DFT results

ordered Si0.5Ge0.25Sn0.25 [R3m]
functional: PBE
lattice constant a: 4.112 Å
lattice constant c: 20.34 Å

InGa5Al2As8 [Pm]
functional: PBEsol
hole mass (harmonic mean over directions): 0.115 m_e
energy of mixing from Ga3AlAs4 and In3AlAs4 in the Pm structure: 7.148 meV/atom